## WSeS in P-3m1, holes
r2SCAN + spin-orbit coupling results
remark: The undoped crystal's own electrons and holes change the coefficient by 10 μV/K or more up to 10¹⁸ per cm³ at 600 K and up to 10¹⁹ at 900 K, and the second set's often at heavier doping and lower temperature too. Those values hang on the gap, and on giving electrons and holes the same relaxation time. r2SCAN usually makes a gap too narrow. HSE06 gives these bands a gap of 0.96 eV
Seebeck coefficient at 900 K (doping 1e+18 per cm³): 30 μV/K
Seebeck coefficient at 900 K (doping 1e+19 per cm³): 391 μV/K
Seebeck coefficient at 900 K (doping 1e+20 per cm³): 240 μV/K
Seebeck coefficient at 900 K (doping 1e+21 per cm³): 91 μV/K

## scandium orthoaluminate perovskite in Pnma, conduction-band electrons
HSE06 + spin-orbit coupling results
Seebeck coefficient at 300 K (doping 1e+18 per cm³): -720 μV/K
Seebeck coefficient at 300 K (doping 1e+19 per cm³): -522 μV/K
Seebeck coefficient at 300 K (doping 1e+20 per cm³): -324 μV/K
Seebeck coefficient at 300 K (doping 1e+21 per cm³): -132 μV/K